Mo2C in Pbcn, Si on Mo's site, rich limits set by the pure elements or spontaneous vacancies, ignoring other compounds | optB86b-vdW on r2SCAN geometries (remark: not checked against measurements) | dissolution energy of Si from bulk Si (Mo-rich) 1.90 eV | dissolution energy of Si from bulk Si (C-rich) 1.62 eV
MoC in P-6m2, interstitial Cr | PBEsol on r2SCAN geometries (remark: not checked against measurements) | heat of solution of Cr from bulk chromium 6.28 eV
tantalum(III) nitride in P-62m, Cu interstitial (Cu(i)) | RPBE on r2SCAN geometries (remark: not checked against measurements; may not be converged with the cell's size; it pushes an atom of N off its site) | heat of solution of Cu from bulk copper 6.72 eV
Ti2AlC in P6_3/mmc, Pt incorporated on the Al sublattice (Pt(Al)) | optB86b-vdW on r2SCAN geometries (remark: not checked against measurements) | solution energy of Pt relative to bulk Pt and bulk Al -0.17 eV
niobium diboride in P6/mmm, Li interstitial (Li(i)) | r2SCAN (remark: not checked against measurements; the ideal crystal is unstable in this method; it pushes an atom of B off its site) | heat of solution of Li from bulk lithium 6.21 eV
TiAlN2 in I4_1/amd, phosphorus trapped by the titanium vacancy, P coordinated by 3 N, one Al_Ti antisite, vacancy formation included, P from PH3 releasing H2, removed Ti referenced to elemental Ti | PBEsol on rescaled r2SCAN geometries (remark: not checked against measurements) | dissolution energy neglecting zero-point vibrations 5.74 eV | zero-point-corrected dissolution energy (zero-point term from r²SCAN) 5.58 eV
Mo3Si in Pm-3n, Li on Si's site | PBEsol on r2SCAN geometries (remark: not checked against measurements) | solution energy of Li relative to bulk Li and bulk Si 2.22 eV
Ru2Al3 in I4/mmm, sulfur trapped by the ruthenium vacancy, S coordinated by 4 Ru and 5 Al, one Al displaced from its site onto the Ru sublattice, vacancy formation energy included, S from H2S with H2 as by-product, removed Ru referenced to elemental Ru | r2SCAN+rVV10 on rescaled r2SCAN geometries (remark: not checked against measurements) | dissolution energy neglecting zero-point vibrations 1.63 eV | zero-point-corrected dissolution energy (zero-point term from r²SCAN) 1.56 eV
columbium carbide in Fm-3m, Pt incorporated on the C sublattice (Pt(C)) | PBEsol on r2SCAN geometries (remark: not checked against measurements; the ideal crystal is unstable in this method) | dissolution energy of Pt with bulk Pt and diamond as reference states 3.38 eV
Mo3Al in Pm-3n, boron trapped by the molybdenum vacancy, B coordinated by 11 Mo and 1 Al, one Al displaced from its site onto the Mo sublattice, vacancy formation energy included, B from B2H6 with H2 as by-product, removed Mo referenced to elemental Mo | r2SCAN+rVV10 on rescaled r2SCAN geometries (remark: not checked against measurements) | dissolution energy neglecting zero-point vibrations 2.62 eV | zero-point-corrected dissolution energy (zero-point term from r²SCAN) 2.22 eV
ZrSi2 in Cmcm, Co on Si's site, the lowest of the inequivalent sites, rich limits set by the pure elements or spontaneous vacancies, ignoring other compounds | r2SCAN (remark: not checked against measurements) | dissolution energy of Co from bulk Co (Zr-rich) -0.13 eV | dissolution energy of Co from bulk Co (Si-rich) 0.66 eV
iridium monosilicide in Pnma, Ca incorporated on the Ir sublattice (Ca(Ir)), chemical potentials bounded by the elemental phases or spontaneous vacancy formation, competing compounds not considered | optB86b-vdW on r2SCAN geometries (remark: not checked against measurements) | dissolution energy of Ca from bulk Ca (Ir-rich) 1.48 eV | dissolution energy of Ca from bulk Ca (Si-rich) 0.19 eV
titanium disilicide in Cmcm, Ge incorporated on the Ti sublattice (Ge(Ti)), chemical potentials bounded by the elemental phases or spontaneous vacancy formation, competing compounds not considered | RPBE on r2SCAN geometries (remark: not checked against measurements) | dissolution energy of Ge from bulk Ge (Ti-rich) 4.38 eV | dissolution energy of Ge from bulk Ge (Si-rich) 3.00 eV
tungsten monocarbide in P-6m2, Sb interstitial (Sb(i)) | optB86b-vdW on r2SCAN geometries (remark: not checked against measurements; it pushes an atom of C off its site) | heat of solution of Sb from bulk antimony 12.76 eV